Calculated properties

compound	space group	case	method	remark	result
out-diffusion of C at the tetragonal WSi2(112) surface with Si termination	-	C_sub → C_ads at 1.2 atoms nm⁻², minimum-energy sites, subsurface site taken within the first 2.15 Å	rev-vdW-DF2 + harmonic transition-state theory	not checked against measurements; a lower route may have been missed	common logarithm of the first-order rate constant (s⁻¹) at 200 °C 8.9; common logarithm of the first-order rate constant (s⁻¹) at 300 °C 9.7; common logarithm of the first-order rate constant (s⁻¹) at 400 °C 10.2
a-In–Ga–Zn–O with cation ratio In:Ga:Zn = 1:1:4	-	Zn atom (bonded to 4 O; 3.98 Å from the defect) at an O vacancy holding two H (charge 0; as two H on metals; the missing O was bonded to 2 Ga and 1 Zn; nearest metals Zn at 1.9 Å, Ga at 1.9 Å, Ga at 2.1 Å, Ga at 3.0 Å and Ga at 3.1 Å)	r2SCAN meta-GGA	not checked against measurements; a learned potential made the glass; includes a lasting rearrangement of the glass; with the core hole its sign may differ	initial-state ΔBE(Zn 1s) vs. the Zn mean in the defect-free film -0.01 eV; initial-state Zn 1s core-level binding energy shift relative to the same atom in the defect-free structure 0.19 eV
ZrSi2	Cmcm	0.2 at.% excess Zr	PBEsol + transition-state theory with r2SCAN vibrations	the same calculation in r2SCAN missed its lab check on diffusion in compounds; a lower path may exist	local Arrhenius slope −kB ∂ln D/∂(1/T) at 300 °C for net-transport, non-tracer D of whole formula units along a 2.25 eV; log10 of the mass-transport (not tracer) diffusion coefficient of whole formula units in cm²/s at 100 °C along the a axis -34.4; log10 of the mass-transport (not tracer) diffusion coefficient of whole formula units in cm²/s at 300 °C along the a axis -23.7; log10 of the mass-transport (not tracer) diffusion coefficient of whole formula units in cm²/s at 400 °C along the a axis -20.7
Al–O scission reaction between HF and a water-solvated aluminum silicate cluster (Al(OH)2(H2O)-OSi(OH)3)	-	with 3 extra explicit water molecules and 1 M etchant, route where the new group first attaches to the metal	PBE0-D3(BJ)/SMD//B3LYP-D4	this method missed its lab check; the change with temperature is unreliable; the metal has fewer neighbors than in many solids, so may react far more easily than its film; the metal may hold too few waters; ωB97M-V's barriers on metals are below measured ones; forms with a further bridge, which can be much lower, were left out	log10 of the Eyring rate constant per bond (s⁻¹) at 80 °C and 1 M etchant 5.7
gaseous AlMe2(vinyl)	-	-	PBE0-D3(BJ)	-	dipole moment μ 0.04 D; energy of the highest-lying occupied molecular orbital -7.61 eV; calculated ε_LUMO − ε_HOMO 6.54 eV; ZPE 295.3 kJ mol⁻¹; standard molar entropy S°_m(298 K) 382 J/(mol K); harmonic vibrational frequency of the most intense IR band 751 cm^-1
gaseous Al(vinyl)	-	name: vinylaluminium	binary-encounter-Bethe (BEB) theory on Hartree-Fock orbitals with an ωB97M-V threshold	not checked against measurements	total electron-impact ionization cross section at 8 eV 0.0288 Å²; total electron-impact ionization cross section at 10 eV 0.792 Å²; total electron-impact ionization cross section at 12 eV 1.70 Å²; total electron-impact ionization cross section at 15 eV 3.10 Å²; total electron-impact ionization cross section at 20 eV 5.07 Å²; total electron-impact ionization cross section at 30 eV 7.44 Å²
Mo(NH3)F3* rearrangement to Mo(NH2)(HF)F2* over Mo/N-terminated β-Mo2N(001)	-	-	harmonic transition-state theory on r2SCAN+rVV10//rev-vdW-DF2	the same calculation in rev-vdW-DF2 missed its lab check on barriers	log10(k1/s⁻¹), forward step, T = 200 °C 0.6; log10(k1/s⁻¹), forward step, T = 300 °C 2.6; log10(k1/s⁻¹), forward step, T = 400 °C 3.9; lg(k_rev/s⁻¹) at 300 °C 11.6
polar orthorhombic (Pca21) ZrO2 with Y on 12.5% of the cation sites and compensating vacancies on 3.12% of the O sites	-	(001) thin film under +2% biaxial strain, one quasirandom Zr28Y4O62 supercell	DFT (PBEsol)	not checked against measurements; a more distorted form of the stress-free polar phase is lower	lattice parameter a 5.374 Å; b 5.191 Å; unit-cell parameter c 5.074 Å